monoclinic Mg3LuSc2N3O3 in #12; r²SCAN+D3(BJ); hole effective mass m_h* harmonically averaged over directions 0.314 m_0
monoclinic Li4CdN2 (lithium cadmium nitride) in #12, +2.4% (0001) biaxial strain, out-of-plane dimension fixed; DFT-r2SCAN; hole effective mass m_h* harmonically averaged over directions 1.206 m_0; median optical excitation energy 4.061 eV; energy relative to the unstrained structure 5.063 meV/atom; average in-plane stress (tensile positive) 3.598 GPa